First-principles data

amorphous InGaZnO4, H atom (of a hydroxyl; nearest O at 0.983 and 1.86 Å; its O has Ga at 1.95 Å (which has 4 O), In at 2.31 Å (5 O), In at 2.37 Å (5 O)) at interstitial H (charge +1; as a hydroxyl; nearest metals Ga at 2.4 Å, Ga at 2.6 Å, In at 2.7 Å, In at 2.8 Å and In at 2.8 Å); DFT (r2SCAN) (remark: such values missed their lab check, which had only other elements; a learned potential made the glass); quadrupole coupling C_Q of ²H 0.239 MHz; field-gradient asymmetry η 0.01